- R3m-phase InGaZnO₄ doped on the Zn site at Zr/(Zr + Zn) = 25 at.% (3.1×10²¹ Zr atoms/cm³), host crystal with unmixed Ga and Zn layers at its undoped r2SCAN lattice constants, regularly spaced neutral dopants, without spin-orbit effects: HSE06 on r2SCAN geometries (remark: not checked against measurements) number of free electrons per dopant atom 2, calculated Eg (undoped host) 2.996 eV
- orthorhombic (Pca2_1) Hf₀.₅Zr₀.₅O₂(001) ferroelectric capacitor with B-terminated TiB₂(0001) electrodes at zero bias, 8 cation planes thick, ordered alloy, AlB2-type TiB2 strained to fit the film, abrupt single-domain model, polarization counted from cubic fluorite, planes counted from the interface that the polarization points away from: r2SCAN+rVV10 (remark: not checked against measurements) out-of-plane component of the cation–anion relative polar displacement for cation layer 2 0.33 Å, out-of-plane component of the cation–anion relative polar displacement for cation layer 3 0.34 Å, out-of-plane component of the cation–anion relative polar displacement for cation layer 4 0.35 Å, out-of-plane component of the cation–anion relative polar displacement for cation layer 5 0.35 Å, out-of-plane component of the cation–anion relative polar displacement for cation layer 6 0.36 Å, out-of-plane component of the cation–anion relative polar displacement for cation layer 7 0.35 Å
- monoclinic gallium(III) oxide, point defect Cᵢ, total spin moment of 1 μB in the +1 charge state and 0 μB in the 0 charge state, with a metastable structure in the +1 charge state: r2SCAN + one-dimensional multiphonon theory with HSE06 coupling (remark: one charge is never the lowest (negative U); the host also self-traps holes; from an extrapolated curve; such values missed their lab check badly, and real capture can be far faster) direct MPE hole capture cross section at room temperature (initial charge 0) 4.6e-18 cm²
- gas-phase oxidative addition Ru(cymene) + HCl → RuH(cymene)Cl, cymene: p-cymene: ωB97X-D3(BJ) Hirshfeld charge on Ru in the product 0.31 e
- splitting of CH₃C(N)NC(CH₂)CH₂* into co-products CH₂C(CH₂)N* and CH₃CN* on the (111) face of copper: r2SCAN+rVV10//rev-vdW-DF2 (remark: not checked against measurements) reaction energy for separately adsorbed reactants and products 0.97 eV
- Ni4B3 (space group C2/c), r2SCAN structure, axes b < a < c: PBEsol + Boltzmann transport with a constant mean free path (remark: the same calculation in r2SCAN missed its lab check; a component's sign depends on the scattering that is assumed) directional mean of the ordinary Hall coefficient for ωcτ ≪ 1 at 295 K (RH < 0 for electrons) 1.17 ×10⁻¹⁰ m³/C
- amorphous Ta₂O₅ film surface with an areal OH density of 4.7/nm², reaction C5H13O2Si* + H2 → C5H14O2Si + H* at a full inhibitor layer of trimethoxy(propyl)silane (bound by Si(nPr)(OMe)3 + H* → SiC5H13O2* + CH4O; 1.6 per nm²), surface cell area 1.27 nm², p = 10 Pa: transition-state theory on optB88-vdW//r2SCAN+rVV10 (remark: r2SCAN+rVV10 missed its lab check on layers' densities and losses; one patch of a glass that a learned potential made; the slab has a lower form) Arrhenius activation energy of the surface reaction starting from the adsorbed state at 250 °C 2.41 eV, common logarithm of the forward reaction rate coefficient (per second, from the adsorbed state) at 250 °C -12.0, log10 of the reverse rate constant in s⁻¹ at 250 °C 2.7, Ea,des of the gaseous product at 250 °C (Arrhenius) 1.31 eV, log10 k_des (k_des in s⁻¹) for the gaseous product at 250 °C 6.6, log10 of the probability of reaction per gas-surface collision at 250 °C -25.6
- free-standing HfO₂ slab (parent phase: non-polar orthorhombic Pbcn, orientation: (100), cation layers: 4), orientation given in the axes of a 4.9 × 5.7 × 5.2 Å cell, both faces clean: one-shot HSE06 on r2SCAN+rVV10 orbitals and geometries (remark: not checked against measurements; the k-mesh can miss a band edge) Eea relative to the bulk conduction-band edge (mean of both sides) 2.30 eV
- H_i in W(001)/o-Hf₀.₅Zr₀.₅O₂/W(001), depth in electrode 3.0 Å (from interface 1), sheet density 7.5×10¹³ cm⁻²: DFT (PBEsol) (remark: one site in one model; the oxide holds a little charge at the Fermi level; only its sign was checked against measurements) ΔSBH for electrons (positive = increase in effective work function) 0.00 eV
- reaction Co(tmeda)Cl2(g) + 3 SiH2Cl2(g) → CoSi2(s) + tmeda(g) + SiCl2(g) + 6 HCl(g), tmeda: tetramethylethylenediamine: optB88-vdW//rev-vdW-DF2 (remark: this method missed its lab check, putting depositions too far uphill) electronic contribution to the reaction energy 4.10 eV, reaction free energy at 200 °C with each gas at 1 bar 1.44 eV, reaction free energy at 300 °C with each gas at 1 bar 0.94 eV, reaction free energy at 400 °C with each gas at 1 bar 0.44 eV
- the reaction cyclo[C(CH)CHCHCHCHCH]* + O* → cyclo[C(C)CHCHCHCHCH]* + OH* on Mo(110): r2SCAN+rVV10//rev-vdW-DF2 (remark: the same calculation in rev-vdW-DF2 missed its lab check) reaction barrier referenced to the separately adsorbed reactants 1.37 eV
- C2H2 adsorbed on Ru(10-15): RPBE//rev-vdW-DF2 (remark: the same calculation in rev-vdW-DF2 missed its lab check on binding energies) G_ads (harmonic), 10 Pa, 200 °C -1.28 eV, G_ads (harmonic), 10 Pa, 300 °C -1.02 eV, G_ads (harmonic), 10 Pa, 400 °C -0.77 eV
- (OH + H)/Si(100)-(2×1) (one pair per dimer, all OH on one side of the row), Al atom (bonded to 2 C and Cl, and to O of the surface) of intact adsorbed AlMe2Cl, coverage = 0.85/nm2: r2SCAN+rVV10 length of the shortest aluminum–carbon bond 1.95 Å, max. Al-C bond distance 1.96 Å, interatomic distance between bonded Al and Cl atoms 2.20 Å, Al–O bond length to the surface 1.91 Å, vertical position with respect to the top non-H surface atom prior to adsorption 1.5 Å
- Ti + Os system (two neutral atoms in free space), pair potential normalized to the Coulomb repulsion of the bare nuclei, lowest electronic state obtained: scalar-relativistic r2SCAN (remark: not checked against measurements; r2SCAN's free Ti atom has a configuration that isn't the lowest in CCSD(T); lacks spin-orbit coupling, which matters here) φ(r = 1.6 Å) -0.000142, φ(r = 1.8 Å) -0.000369
- amorphous SiO₂ film surface with an areal OH density of 4.1/nm², reaction C4H11O3Si* + H* → Si(nBu)(OH)3 at a full inhibitor layer of butyltrihydroxysilane (bound by Si(nBu)(OH)3 + H* → SiC4H11O2* + H2O; 2.8 per nm²), 1.45 nm² of surface per supercell: transition-state theory on optB88-vdW//r2SCAN+rVV10 (remark: r2SCAN+rVV10 missed its lab check on layers' densities and losses; a higher saddle may lie on the way; one patch of a glass that a learned potential made; the saddle covers only part of the step; the slab has a lower form) Arrhenius parameter Ea for the forward rate constant at 250 °C 1.65 eV, lg(k_forward/s⁻¹) at 250 °C -2.0, log10 of the reverse rate constant in s⁻¹ at 250 °C 10.3
- gas-phase DEA reaction MoCl(CO)₃ + e⁻ → Mo(CO)₃ + Cl⁻: PBE0-D3(BJ)//ωB97X-D3(BJ) (remark: not checked against measurements) reaction threshold energy from thermochemistry at 0 K 0.09 eV